BaSrTi₂O₆ in Fm-3m, #225; PBEsol; formation enthalpy: -3.24 eV/atom
Mg₂TiGeO₆ in R3, #146; rigid-ion Morse (force field); frequency of the lowest Γ-point optical mode (negative values denote imaginary frequencies): 188.7 cm-1